Calculations on Li2IrIn (space group F-43m) with PBEsol yield an electronic density of states near the Fermi level (within about 0.4 eV) of 0.320 states/eV per atom.
With PBE, we obtain for a neutral O interstitial in Ga2AlAs3 (space group Cm) (under -1.6% of biaxial strain in the (10-10) plane ({211} on the underlying cubic axes), 24-atom cell, from the pure elements) a defect formation enthalpy ΔH_f of -1.42 eV.